Formula & System & Functional & Remark & N 1s binding energy shift relative to the substrate peak [eV] \\
\hline
F-covered AlN(0001) (3 F per 4 topmost Al) & surface N atom (bonded to 4 Al; 2.5 Å below the surface's top heavy atom; one of 5 alike) & PBEsol ΔSCF on r2SCAN+rVV10 geometries & its lab check passed, but had no case like this; the slab has an unscreened polarization field; the slab's own field lowers the top's lines by roughly 0.55 eV against the substrate's & -0.42 \\